First-principles data

- aqueous cleavage of the Ga-O bond of Ga(OH)2(H2O)-OSn(OH)3 (a cluster model of an oxide of In, Ga, Zn or Sn, such as IGZO or ITO) by acid hydrolysis with H3O⁺, 3 further explicit waters, etchant at 1 mol/L, hydrolysis: ωB97M-V/SMD//B3LYP-D4 (remark: this method missed its lab check; includes the metal's uptake of water; the metal may hold too few waters; forms with a further bridge, which can be much lower, were left out) electronic energy of the transition state relative to the separated reactants (Ga-O breaks and H transfer) -117.0 kJ/mol, electronic energy of the exit-channel complex relative to the separated-reactant asymptote -130.7 kJ/mol
- aqueous oxidation of the Si-Si bond of SiH₂(SiH₃)-SiH₃ (a silicon cluster model) by H₂O₂ with H₃O⁺, 3 further explicit waters, etchant at 1 mol/L, its parts already together, one-step oxidation: ωB97M-V/SMD//B3LYP-D4 (remark: this method missed its lab check) electronic energy of the transition state relative to the separated reactants (2 Si-O bonds form, Si-Si breaks, O-O breaks and 2 H transfers) 78.8 kJ/mol
- aqueous cleavage of the Ge-O bond of Ge(GeH3)3-OGeH3 (a cluster model of germanium's native oxide) by H2O2 (keeping its O-O bond), 3 further explicit waters, etchant at 1 mol/L, direct path with no adduct: ωB97M-V/SMD//B3LYP-D4 (remark: this method missed its lab check; no saddle was found, so a constrained structure stands in for it) electronic energy of the transition state relative to the separated reactants (Ge-O forms and Ge-O breaks) 58.5 kJ/mol